compound; space group; theory; result
Nb5W2Mo5; C2/m; DFT-r2SCAN; "interband ε2 at 3 eV 20; interband ε2 at 5 eV 22"
TaMoFe; P4/nmm; DFT-r2SCAN; "interband ε2 at 3 eV 22; interband ε2 at 5 eV 15"
Fe2MnGa; I4/mmm; DFT-r2SCAN; "interband ε2 at 0.5 eV 80; interband ε2 at 0.75 eV 54; interband ε2 at 1 eV 40; interband ε2 at 1.25 eV 29; interband ε2 at 1.5 eV 28; interband ε2 at 2 eV 27"
Ba2Zn2GeSi; P-6m2; DFT-r2SCAN; "interband ε2 at 0.5 eV 12; interband ε2 at 0.75 eV 9.4; interband ε2 at 1 eV 6.1; interband ε2 at 1.25 eV 16; interband ε2 at 1.5 eV 20; interband ε2 at 2 eV 12"